DD-r2SCAN run on AsGa, gold dopant on a gallium site, net spin moment: 2 μB for charge 0, 1 μB for charge -1 (remark: the spin is unsure; such values missed their lab check) finished: vertical emission energy for recombination of a conduction band electron with the defect in charge state 0 = 0.79 eV, E_opt (vertical), electron photoionization to the conduction band from charge -1 = 1.00 eV, vertical transition energy for radiative hole capture, initial charge state -1 = 0.35 eV, E_abs for hole photoemission to the valence band from q = 0 (vertical) = 0.56 eV
r2SCAN with a full core hole run on indium gallium oxide (amorphous, 1 In per 2 Ga), O atom (of a hydroxyl; neighbours Ga at 1.97 Å (which has 5 O), Ga at 1.99 Å (6 O); H at 0.970 Å; 0.97 Å from the defect) at interstitial H (charge +1; as a hydroxyl; nearest metals Ga at 2.5 Å, Ga at 2.5 Å, Ga at 2.7 Å, Ga at 3.3 Å and Ga at 3.5 Å) (remark: such values missed their lab check; a learned potential made the glass) finished: chemical shift of the O K absorption edge onset vs. the same atom with the defect absent = 1.41 eV, defect-induced shift of the same atom's O K-edge absorption centroid = 0.75 eV